First-principles data

GGA-PBEsol gives Zr2TaMn3 (P4/mmm) (+1.6% uniaxial strain along [001], other dimensions held) a mean distance to the nearest neighbour of 2.676 Å, a shortest distance from Zr to its first shell of neighbours of 2.716 Å and a longest distance from Zr to its first shell of neighbours of 2.756 Å. r2SCAN meta-GGA predicts that MnPt$_{2}$Co$_{3}$ (C2/m, monoclinic) (ε = +1.5% along [010], all other strain components zero) has a density of states within about 0.2 eV of the Fermi level of 0.692 states/eV per atom, a spin polarisation near the Fermi level of -55.66 %, a largest spin moment on one atom of 3.848 μB, an energy relative to the unstrained cell of 2.258 meV/atom and a uniaxial stress, positive in tension of 3.556 GPa.